| formula | space group | case | functional | remark | result |
|---|---|---|---|---|---|
| rhombohedral Bi2Te3 | - | interstitial Cu atom, chemical potentials referenced to the elemental phases | DFT-HSE06 | a lower state may be missing; not checked against measurements | formation energy (E_F = E_g/2) 0.16 eV; formation energy (charge +1, Fermi level at VBM) -0.27 eV |
| amorphous In-Ga-O with In:Ga = 2:1 | - | O atom (of a hydroxyl; neighbours In at 2.13 Å (which has 6 O), In at 2.29 Å (6 O), In at 2.31 Å (5 O); H at 0.989 Å; 0.99 Å from the defect) at interstitial H (charge +1; as a hydroxyl; nearest metals In at 2.3 Å, In at 2.6 Å, In at 2.7 Å, In at 2.7 Å and Ga at 3.0 Å), broadening = 1 eV, energy calibrated to expt. ZnO peak | LAK with a full core hole on r2SCAN geometries | not checked against measurements; a learned potential made the glass | σ_peak (O K-edge absorption, 1st of 3 peaks) 0.97 Mb; maximum cross-section σ_max of O K-edge absorption peak 2 of 3 0.95 Mb; σ_peak (O K-edge XAS, peak 3 of 3) 0.46 Mb |
| coherently strained Si0.5Ge0.5 on (001) silicon | - | Ge atom (bonded to 4 Si at 2.40 to 2.60 Å; 2.2 Å from the defect's centre; 0.9 Å into the Si0.5Ge0.5 from the interface) at a Si vacancy (charge -2; 2.1 Å into the Si0.5Ge0.5 from the interface) in a stack | r2SCAN ΔSCF on HSE06 geometries | atoms' shifts narrowly missed their lab check; one small model of the interface | E_B(Ge 2p) − ⟨E_B⟩(Ge 2p inside defect-free Si0.5Ge0.5) -0.81 eV |
| parallel bilayer CaI2 with AbC BcA stacking | - | stacking listed bottom to top, anions in uppercase | DFT (LDA) | not checked against measurements | E_VBM − E_vac (top side) -6.691 eV; conduction band edge with respect to the vacuum level above the slab -3.331 eV |
| H at the Σ9 (114)[1-10] symmetric tilt boundary in body-centred cubic W | - | at interstitial sites, 4.69 atoms nm⁻² of solute | PBEsol with spin–orbit coupling + Landauer transport | the same calculation in r2SCAN missed its lab check on pure metals' clean boundaries; the functionals differ widely on the added resistance; may not be converged | segregation-induced change in GB specific resistance -0.11 fΩ m²; AR 1.49 fΩ m²; 1 − T̄ (T̄ = mean electron transmission probability) 54.6 %; Landauer–Büttiker conductance per unit area 0.3661 ×10¹⁵ S/m² |
| cubic BeSe | #216 | tensile loading in the [100] direction, uniaxial stress state | RPBE | past the first instability in r2SCAN | true stress in tension at 30% strain 26.7 GPa; true stress in tension at 32.5% strain 28.0 GPa; true stress in tension at 35% strain 29.1 GPa; true stress in tension at 37.5% strain 30.1 GPa; true stress in tension at 40% strain 30.8 GPa; true stress in tension at 42.5% strain 31.4 GPa |
| cubic Al2Sc | #227 | free-standing wire, 1.19 nm across and running along [110],, 33 atoms per unit cell, composition Al22Sc11, T = 300 K, transport along the wire axis | RPBE on rescaled r2SCAN geometries | not checked against measurements | G_ball 4.28 G₀; Sharvin conductance per unit cross section G_Sh/A 0.292 ×10¹⁵ S/m²; per-area ballistic conductance ratio (G/A)/(G/A)_bulk 0.547; conductivity normalised by its bulk value at the same constant τ 0.267; G↑/(G↑ + G↓) in the ballistic limit (↑ = majority spin) 59 % |
| SiH3SiH2SiH2 on Si-terminated tetragonal MoSi2(112) with 1.8 C6H6 nm⁻² preadsorbed | - | supercell area of 1.65 nm² | RPBE//rev-vdW-DF2 | the same calculation in rev-vdW-DF2 missed its lab check on clean surfaces; an adsorbed state may be short-lived | E_f (vs. SiH4(g), H2(g)) 0.21 eV |
| Si–O bond hydrolysis of Si(OH)3-OH in water | - | 6 additional explicit water molecules, pure water, associative mechanism | ωB97M-V/SMD//B3LYP-D4 | this method missed its lab check | E_el(reactant complex) − E_el(separated reactants) -59.5 kJ/mol; electronic energy of the first transition structure (Si–O formation accompanied by H transfer) measured from the reactants at infinite separation 6.4 kJ/mol; electronic energy of INT1 (adduct) relative to the isolated reactants 6.0 kJ/mol; electronic energy of TS2 (2 H transfers) relative to the separated reactants 17.5 kJ/mol; E_elec rel. to isolated reactants (2nd intermediate, adduct) -15.8 kJ/mol; electronic energy of the third transition state (Si–O bond breaking) with respect to the separated reactants -14.9 kJ/mol |
| Ga dangling bond (backed by two As and one O) with Ge in place of the Ga near the interface of Al2O3 on cation-terminated In0.5Ga0.5As(001) | - | 0.3 Å deep in In0.5Ga0.5As, measured from interface 2, its cation-terminated (001) bottom face adjoining Al2O3 | DFT-HSE06 | one site in one model; the defect moves or rebonds away from this site | net spin polarization N↑ − N↓ in charge state -2 0.00 Bohr magnetons; closest-neighbor bond length of the Ge atom, to As, charge state -2 2.556 Å; IAO charge of the Ge atom, charge state -2 0.01 e |
| GaAs | - | Mo interstitial migration, path: the lowest for long-range travel, charge +2 | DFT-r2SCAN | a change of spin could lower the barrier | E_m 1.44 eV |
| the aqueous cleavage of the Si-C bond of SiF3-CH2Cl (a cluster model of a low-k film, as made or after a plasma) by acid hydrolysis with H3O⁺ | - | 3 further explicit waters, etchant at 1 mol/L, associative path | DLPNO-CCSD(T)/CBS//B3LYP-D4 plus ωB97M-V/SMD solvation | this method missed its lab check; probably too high, as the hydronium must stay beside the bond | ΔG of the reactant complex vs. separated reactants (25 °C) 39.6 kJ/mol; first transition-state free energy with respect to infinitely separated reactants (silicon–oxygen bond formation and hydrogen transfer, 25 °C) 93.9 kJ/mol; relative Gibbs energy of the intermediate adduct (25 °C, separated reactants taken as zero) 75.3 kJ/mol; ΔG of TS2 relative to the separated reactants (Si–O formation, Si–C cleavage and H transfer, 25 °C) 194.4 kJ/mol; Gibbs free energy of the product complex relative to the separated reactants at 25 °C -51.0 kJ/mol |
| ferroelectric LiTaO3 | #161 | Ag atom occupying a Ta lattice site | DFT-HSE06 | less sure for a partly filled d or f shell; the carriers may be the host's own; a charge may not be stable; the host's gap is unsure | charge-state transition level (3+/4+) referenced to the VBM 0.94 eV; charge-state transition level (3+/4+) under the CBM 4.49 eV; charge-state transition level (0/3+) referenced to the VBM 1.24 eV; charge-state transition level (0/3+) under the CBM 4.19 eV |
| bond-breaking step SiH(CH3)3* → Si(CH3)3* + H* on silicon-precovered iridium (111), 7.8 Si nm⁻² | - | supercell area of 1.03 nm² | harmonic transition-state theory on optB88-vdW//rev-vdW-DF2 | the same calculation in rev-vdW-DF2 missed its lab check on clean surfaces' barriers; may be too fast, as any rise to the separated fragments isn't counted | lg(k_fwd/s⁻¹) at 200 °C 8.3; lg(k_fwd/s⁻¹) at 300 °C 8.9; lg(k_fwd/s⁻¹) at 400 °C 9.3; log10 γ at 300 °C, γ = reaction probability per gas-surface collision -2.4 |
| ordered Hf0.5Zr0.5O2 | #7 | pair made of a F atom occupying an O lattice site and an Y atom occupying a Zr lattice site, polar orthorhombic phase, Hf and Zr in alternate (001) planes, charge -2, on the O site with 2 Zr at 2.04 to 2.16 Å and 1 Hf at 2.13 Å, atom: Y with 1 F at 2.19 Å and 6 O at 2.21 to 2.41 Å, part of the defect | r2SCAN ΔSCF | such values missed their lab check, which had only other elements | Y 3d core-level binding energy shift relative to substitutional Y on the Hf site in charge state -1 -0.25 eV; initial-state contribution to the Y 3d core-level shift relative to substitutional Y on the Hf site in charge state -1 0.27 eV; final-state relaxation contribution to the Y 3d BE shift (reference: Y on the Hf sublattice at charge -1) -0.52 eV |
| gaseous CF3CH2OH | - | name: 2,2,2-trifluoroethanol | binary-encounter-Bethe (BEB) theory on G0W0 levels//ωB97X-D3(BJ) | not checked against measurements | ionization rate constant K_iz for Maxwellian electrons at T_e = 2 eV 4.1e-17 m³/s; ionization rate constant K_iz for Maxwellian electrons at T_e = 3 eV 5.4e-16 m³/s; ionization rate constant K_iz for Maxwellian electrons at T_e = 5 eV 5.4e-15 m³/s; ionization rate constant K_iz for Maxwellian electrons at T_e = 10 eV 4.1e-14 m³/s |
| Ta at the coincidence interface of Ir(111) with O-terminated α-quartz SiO2(0001) | - | one solute atom per 0.83 nm², matched at 13:4 surface cells, rotated by 13.9°, SiO2 strained by -0.4% and -0.4% | DFT-PBEsol | not checked against measurements; an idealized interface, with no sites tried inside the SiO2; the partner has distorted; may depend strongly on the coverage | E_seg,min (from a bulk Ir substitutional site, negative if bound) -1.97 eV |
| α-cristobalite SiO2(101) with 4.9 single silanols per nm² | - | gain peak (mostly the O-H stretch of OH bonded to Si; the lower in wavenumber of 2 such) in the infrared difference spectrum (after less before, reacting groups only, field normal to the surface, 20 cm-1 line width) of the step Zn-O-H* + HfCl4 → Zn-O-HfCl3* + HCl (earlier: ZnMe2 binds at O-H and loses Me as CH4, then H2O replaces the grafted group's Me with OH, releasing CH4), 1.6 nm² cell | r2SCAN+rVV10 | such values missed their lab check in r2SCAN+rVV10; the product may have lower forms | ν̃_harm 3764 cm⁻¹ |
| decomposition of surface-bound CH3OH to surface-bound CH2OH and H on Mo(110) with 12.5 coadsorbed CO per nm² | - | supercell area of 1.12 nm² | harmonic transition-state theory on RPBE//rev-vdW-DF2 | - | lg(k_rev/s⁻¹) at 300 °C, site-normalised, unit coverages 8.0; log10 of the unblocked reaction probability per gas-surface encounter at 300 °C (no blocking by the layer) -26.9 |
| SiCl4* → SiCl3* + Cl* on Si-terminated NiSi2(111) with 5.2 Cl nm⁻² preadsorbed | - | supercell area of 1.15 nm² | RPBE//rev-vdW-DF2 | not checked against measurements | ΔE of reaction with adsorbates at infinite separation 0.39 eV |
| GaP | - | P on the Ga site, charge +1, spin 1/2, about C3v symmetry, nucleus: Ga with 4 P at 2.34 to 2.39 Å, 6.14 Å from the atom with the most spin, mean of 3 alike | DD-PBE0 on HSE06 geometries | - | Voronoi atomic spin population ρ 0.014 electrons |
| GaN (wurtzite), Ca content 33.3% and Nb content 16.7% of cation sites | - | fully relaxed, one Ga24Ca16Nb8N48 SQS, uniform switching through the layered hexagonal (P6_3/mmc) structure | r2SCAN+rVV10 | - | average anion displacement during polarization switching, measured against the cations 1.181 Å; path-averaged dynamical charge of the anion -3.15 e |
| 4H-SiC | P63mc | B on Si's site next to S on C's site, 4H polytype, charge +1, on the Si site with 4 C at 1.88 to 1.89 Å and the C site with 4 Si at 1.88 to 1.90 Å, atom: B with 3 C at 1.69 Å and 1 S at 2.07 Å, part of the defect | PBEsol ΔSCF on r2SCAN geometries | such values missed their lab check, which had only other elements | B 1s core-level binding energy shift relative to substitutional B on the Si site in charge state -1 1.35 eV |
| a-In–Ga–Zn–O with cation ratio In:Ga:Zn = 3:1:1 | - | O atom (bonded to 2 In and 2 Ga; 2.89 Å from the defect) at interstitial H (charge -1; as H on metal; nearest metals In at 1.8 Å, In at 2.2 Å, In at 2.8 Å, Ga at 3.6 Å and In at 3.6 Å) | DFT-r2SCAN | such values missed their lab check; a learned potential made the glass; the structure isn't a minimum in HSE06; usually not the lowest form at this charge; includes a lasting rearrangement of the glass | oxygen-17 quadrupolar coupling C_Q 1.70 MHz; quadrupolar asymmetry 0.45 |
| amorphous In-Ga-Zn oxide (In:Ga:Zn = 2:1:2) | - | In atom (neighbours O at 2.03, 2.06, 2.18, 2.19 and 2.58 Å; nearest metal In at 3.18 Å; 2.13 Å from the defect) at an O vacancy with one H 3.6 Å away (charge 0; as H on metal; the missing O was bonded to 1 In, 1 Ga and 1 Zn; the metals nearest to the vacant site are In at 1.9 Å, In at 2.0 Å, In at 2.1 Å, In at 3.3 Å and In at 3.8 Å) | HSE06 on r2SCAN geometries | a learned potential made the glass; this form is never the stable one in HSE06 | local s spin magnetization inside the PAW sphere 0.007 electrons; l = 1 projected spin population in the atom's PAW augmentation sphere 0.006 electrons; d-orbital spin population in the atom's PAW sphere 0.003 electrons |
| cubic Dy2O3 | #206 | vanadium atom occupying a Dy lattice site, 24d Wyckoff site with 6 oxygen neighbors, average site–O distance 2.28 Å | G0W0 from r2SCAN + r2SCAN relaxation energies | less sure for a partly filled d or f shell; the host's gap may be too narrow; not converged with the cell's size; not checked against measurements | charge-state transition level (+/2+) referenced to the VBM 2.23 eV |
| 3C-SiC:Pb (F-43m, 1.56% of Si sites, [Pb] = 7.6×10²⁰ cm⁻³) | - | neutral dopants on a regular lattice, r2SCAN cell of the dopant-free crystal, SOC off | TASK on r2SCAN geometries | not checked against measurements | shift caused by doping in the lowest of the levels split from the top of the valence band -0.357 eV; spectral weight (SW) of the lowest of the levels split from the top of the valence band 11 %; ΔE on doping of the 2nd-lowest split VBM level 0.045 eV; second-lowest-sublevel spectral weight of the split valence band edge E_v 87 % |
| monoclinic HfO2 | P21/c | W on Hf's site next to a vacancy of O, on the O site with 3 Hf neighbours at a mean 2.08 Å, net spin 1 μB at charge +3 and 2 μB at charge +2 | DFT-r2SCAN | the spin is unsure; the pair isn't bound at some charges; this method missed its lab check | charge-state transition level (2+/3+) referenced to the VBM 2.22 eV; charge-state transition level (2+/3+) under the CBM 2.37 eV |
| H_i defect in amorphous In-Sn oxide, cation ratio In:Sn = 9:1 | - | simulation cell of 153 atoms, sample ID 1 | DFT-r2SCAN | a learned potential made the glass; not checked against measurements; the RPA puts such levels lower in energy | thermodynamic transition level (+1/-1) below E_C (most favorable site per charge state, only hydride configurations at q = -1) -1.67 eV; +1/-1 transition level depth below the conduction band edge, from the global-minimum site of each charge state -1.32 eV |
| Ti(CH3)Cp adsorbed on Si/Ti-terminated Ti5Si3(0001) | - | - | rev-vdW-DF2 | the program warned about an electronic state | Bader net charge Q_ads -0.57 e; adsorption-induced work function change at a coverage of one adsorbate per 1.44 nm² -0.54 eV; top harmonic vibrational frequency of the adsorbed species 3101 cm⁻¹ |
| a-In–Ga–Zn–O with cation ratio In:Ga:Zn = 1:2:1 | - | In atom (neighbours O at 2.08, 2.20, 2.23 and 2.31 Å; nearest metal Ga at 2.91 Å; 1.47 Å from the defect) with the most spin in its sphere at an O vacancy with one H 3.8 Å away (charge 0; as H on metal; the missing O was bonded to 1 In and 2 Ga; the metals nearest to the vacant site are In at 1.5 Å, Ga at 1.8 Å, Zn at 2.3 Å, Ga at 2.8 Å and Zn at 3.7 Å) | DFT-r2SCAN | not checked against measurements; a learned potential made the glass; this method's Ga and In couplings were 30 to 70% too small in two measured radicals; the isotropic part lacks core polarization; this form is never the stable one in HSE06 | isotropic part of the ¹¹⁵In hyperfine tensor 3006 MHz; ¹¹⁵In hyperfine coupling tensor principal component (smallest in magnitude) 2925 MHz; intermediate-magnitude principal value of the ¹¹⁵In hyperfine tensor 2931 MHz; strongest principal hyperfine coupling to the indium-115 nucleus 3162 MHz |
| bilayer of PtSSe (S-Pt-Se from the bottom) on PtSSe (Se-Pt-S from the bottom) in AcB CbA stacking | - | stacking listed bottom to top, anions in uppercase | optB86b-vdW | not checked against measurements; sensitive to the choice of valence shells | interlayer distance between facing atomic planes 2.947 Å |